Calculated properties

A sheet of TaW3S8 was studied in DFT (PBEsol) (remark: doubtful: it includes the strain energy of another functional's geometry), where its ΔE_mix vs. isostructural 2D TaS2 and 2D WS2 equals 12.04 meV per atom.